First-principles data

We ran rev-vdW-DF2//r2SCAN+rVV10 on the etch step (*O)2SiF2 + HF(g) + NH3(g) → (*O)SiF3 + *OH + NH3(g) (HF breaking the Si-O back bond, with NH3 as the proton's relay; once the site has reacted with 1 HF) on a-SiO₂ slab carrying 1.4 free OH per nm² of surface (Si site with initial bond lengths Si-F 1.58, 1.58 Å and Si-O 1.59, 1.61 Å, breaking the 1.59 Å bond, 1.45 nm² cell) (remark: r2SCAN+rVV10 missed its lab check on barriers; a barrierless path may exist; one patch of a glass that a learned potential made; one site of one small amorphous model; other bonds change too; the saddle may be that of another motion; the surface is metastable, as it has a lower form) and found that its activation barrier (from an intermediate) is 0.74 eV and its transition-state energy (relative to the separated reactants) is -0.84 eV.